Computed values

According to PET-MAD-S 1.6 (machine-learned potential), B_S (4-fold site) in Mo3S4 in No. 148 (substituted fraction x = 1/16) has a substitution energy of 3.35 eV.
According to r2SCAN+D3(BJ)-ATM, Y substituting for Zr in Zr2Pd9Cu in P4/mmm (1 in 4) has a substitution energy of 0.11 eV.
At the HSE06 level, Se_O (site 1 of 2) in h-barium titanate (substituted fraction x = 1/18) shows a substitution energy of 4.56 eV.
According to r²SCAN, Hf substituting for Ti in Ti2PdAl8 in P4/mmm (1 in 8) has a substitution energy of 0.00 eV.
According to TM, Si_P in Mg3Pb3P2TeO14 in No. 150 (substituted fraction x = 1/4) (remark: doubtful: it includes the strain energy of another functional's geometry) has a substitution energy of 1.31 eV.
At the r²SCAN level, La_Ba (next to 4 Al and 8 Ga) in ordered BaGa1.5Al0.5 in No. 69 (substituted fraction x = 1/8) shows a substitution energy of -0.34 eV.
According to SevenNet-0 (machine-learned potential), Co substituting for Pt in Y5Pt2Ag in Fmmm (1 in 8) has a substitution energy of 2.17 eV.
According to SevenNet-0 (machine-learned potential), Si_B in LiSrBO3 in No. 14 (substituted fraction x = 1/4) has a substitution energy of 1.65 eV.
At the r²SCAN level, Lu_Y in orthorhombic lanthanum yttrium oxide (substituted fraction x = 1/8) shows a substitution energy of -0.07 eV.
According to SevenNet-l3i5 (machine-learned potential), Cd_Mg (next to 7 Ag, 4 Mg and 3 Pd) in Mg4Pd2Ag3 in No. 164 (substituted fraction x = 1/16) has a substitution energy of 0.39 eV.
At the PET-MAD-S 1.6 (machine-learned potential) level, I_Cl in a sheet of SbSeCl (substituted fraction x = 1/12) shows a substitution energy of 0.51 eV.
According to HSE06, a vanadium-for-Se substitution in beta-indium monoselenide (substituted fraction x = 1/16) (remark: doubtful: it includes the strain energy of another functional's geometry) has a substitution energy of 3.47 eV.
According to r²SCAN, Si_N in NaTaN2 in No. 122 (substituted fraction x = 1/16) has a substitution energy of 4.89 eV.
At the MACE-MPA-0 (machine-learned potential) level, P_O (next to 2 Ru) in Ba3ZrRu2O9 in No. 194 (substituted fraction x = 1/18) shows a substitution energy of 3.94 eV.
At the r²SCAN level, Al substituting for Mo in MoAs2 in C2/m (1 in 12) shows a substitution energy of 1.43 eV.
According to SG4, Br substituting for Te (5-fold site) in Sc3Te4 in Cmmm (1 in 16) (remark: doubtful: it includes the strain energy of another functional's geometry) has a substitution energy of 0.10 eV.
According to TM, La_Ba in Ba2Au4Ga3Sb in No. 21 (substituted fraction x = 1/6) (remark: doubtful: it includes the strain energy of another functional's geometry) has a substitution energy of -0.36 eV.
According to PBEsol, Hf_Zr in ZrTi2N3 in No. 164 (substituted fraction x = 1/8) has a substitution energy of 0.02 eV.
At the r²SCAN level, Zr_Mn (next to 4 Co and 4 Mn) in Mn2CoAl in No. 216 (substituted fraction x = 1/16) shows a substitution energy of -0.19 eV.
At the HSE06 level, Te_Hg in Cu2HgSiSe4 in No. 31 (substituted fraction x = 1/4) shows a substitution energy of 2.36 eV.
At the SevenNet-l3i5 (machine-learned potential) level, Ge_As in BaCu6As2 in No. 123 (substituted fraction x = 1/8) shows a substitution energy of 0.52 eV.
At the HSE06 level, Bi_Te (next to 3 Ge and 3 Sb) in GeSb2Se2Te2 in No. 8 (substituted fraction x = 1/12) (remark: doubtful: it includes the strain energy of another functional's geometry) shows a substitution energy of 0.73 eV.
At the HSE06 level, Cl_Se (next to 3 Pd) in PtPd2Te4Se2 in No. 8 (substituted fraction x = 1/6) (remark: doubtful: it includes the strain energy of another functional's geometry) shows a substitution energy of -0.20 eV.
According to HSE06, Se_Te in ordered Hg0.5Zn0.5S0.5Te0.5 in No. 186 (substituted fraction x = 1/8) (remark: doubtful: it includes the strain energy of another functional's geometry) has a substitution energy of -0.36 eV.